First-principles data

At the PET-MAD-S 1.6+D3(BJ) (machine-learned potential) level, cadmium incorporated on the gallium sublattice (Cd_Ga) (site 1 of 5) in ordered In₀.₃₇₅Ga₀.₆₂₅Sb [P3m1] (1 in 15) shows a substitution energy of 0.36 eV.
At the DFT (PBEsol) level, Sc substituting for Nb (3-fold site) in Ba5Nb4O15 [P-3m1] (1 in 4) shows a substitution energy of 3.67 eV.
According to r2SCAN+D3(BJ)-ATM, Mg substituting for Cd (site 5 of 6) in Cd6SSe2Te3 [Cm] (1 in 18) (remark: doubtful: it includes the strain energy of another functional's geometry) has a substitution energy of -1.45 eV.
At the DFT (PBEsol) level, copper incorporated on the chromium sublattice (Cu_Cr) in CrRhAs [P31m] (1 in 9) (remark: not the ground state) shows a substitution energy of -0.17 eV.